DFT results

When Ce2RuN4 (I4/mmm) is calculated with r2SCAN meta-GGA (remark: the magnetic order is undecided), the maximum atomic magnetic moment μ_max is 0.06 μB, the magnetisation μ_0M is 0.03 T, the magnitude of the spin polarization at the Fermi level is 13 % and the energy by which FM order is favored over the best competing order is 0.0 meV per magnetic atom.
We ran DFT (PBE) on LiGa2SbO6 (R3) and found that its lightest principal electron mass is 0.28 m_e, its electron effective mass in the heaviest direction is 0.30 m_e, its electron density-of-states effective mass is 0.29 m_e, its energy separation to the next conduction band at the CBM is 4.41 eV, its smallest vertical gap to the next band up among states near the conduction band edge is 4.29 eV and its smallest principal effective mass of holes is 2.73 m_e.
When K2Au3 (Immm) is calculated with r2SCAN meta-GGA, the density ρ is 8.22 g/cm³, the ΔE vs. competing phases is -47 meV/atom, the atomisation energy per atom is 2.76 eV per atom and the N(E_F) is 0.21 per eV per atom.
We ran r2SCAN meta-GGA on ZrGa2 (Cmmm) and found that its density ρ is 7.21 g/cm³, its ΔE vs. competing phases is 26 meV/atom, its atomisation energy per atom is 4.41 eV per atom and its N(E_F) is 0.31 per eV per atom.
When YbPd (Pm-3m) is calculated with r2SCAN+rVV10 (remark: the magnetic order is undecided), the maximum atomic magnetic moment μ_max is 0.34 μB, the magnetisation μ_0M is 0.00 T, the magnitude of the spin polarization at the Fermi level is 0.0 % and the energy by which FM order is favored over the best competing order is -1 meV per magnetic atom.
We ran optB86b-vdW on SnO (tin monoxide) (P21/c) and found that its net spin moment is 0.00 μ_B/atom.
When LiYSi (P-62m) is calculated with r2SCAN meta-GGA, the formation energy from the elements is -0.67 eV per atom.
We ran r2SCAN+rVV10 on InTeBr (P21/c) and found that its density ρ is 5.14 g/cm³ and its atomisation energy per atom is 2.90 eV per atom.